{"compound": "Heusler YPd2In", "system": "wavelength: 633, thickness: 10", "method": "DFT-PBEsol", "yellowness b*": 20, "chroma C*": 27, "share of sunlight that a flat surface absorbs [%]": 35, "transmittance of daylight through a film 10 nm thick [%]": 62, "width of the hyperbolic range of photon energy [eV]": 0.00, "contrast of the reflectance between polarisations at 633 nm [points]": 0}